Simulation summary

amorphous InGaZnO4 with 6.9 OH per nm², bis(ethylcyclopentadienyl)ruthenium adsorbed on a full inhibitor layer of (dimethylamino)trimethylsilane (bound by SiMe3(NMe2) + H* → SiC3H9* + C2H7N; 3.4 per nm²), less one molecule per cell,, 1.16 nm² cell by transition-state theory on optB88-vdW//r2SCAN+rVV10 (remark: not checked against measurements; one patch of a glass that a learned potential made; the slab has a lower form; with estimated vibrations) → Arrhenius activation energy of molecular desorption at 250 °C 0.90 eV, log10(k_des/s⁻¹) for molecular desorption at 150 °C 7.5, log10(k_des/s⁻¹) for molecular desorption at 250 °C 9.6, log10(k_des/s⁻¹) for molecular desorption at 350 °C 10.9
wurtzite GaN (P63mc), Ca on Ga's site next to Li on Ga's site, charge -2, Cs symmetry by PBEsol at r2SCAN's lattice (remark: the defect has a further local mode, which wasn't calculated; further local modes may be missing) → ⟨d(Li–N)⟩ over 4 N neighbors of the defect Li 2.007 Å